Computed values

compound	system	method	remark	quadrupole coupling C_Q of ¹⁷O [MHz]
a-InGaZnO<sub>4</sub> at a low density of 5.53 g/cm³	O atom (bonded to 1 In, 1 Ga and 2 Zn; 2.87 Å from the defect) at an O vacancy holding one H (charge +1; as H on metal; the missing O was bonded to 2 In and 1 Ga; nearest metals Ga at 2.0 Å, In at 2.1 Å, In at 2.7 Å, Ga at 3.0 Å and Zn at 3.3 Å)	HSE06 on r2SCAN geometries	such values missed their lab check; a learned potential made the glass; the sign means little, as η is near 1	3.17
amorphous Ga-Zn oxide (Ga:Zn = 2:1)	O atom (bonded to 3 Ga at 1.84 to 1.88 Å), defect-free, quenched sample 1	LAK on r2SCAN geometries	such values missed their lab check; a learned potential made the glass	5.27